DFT results

DFT (PBEsol) run on Ga3Al2N4P [R3m, rhombohedral], +1% isotropic strain within the (10-10) plane finished: V/N = 12.6 Å³/atom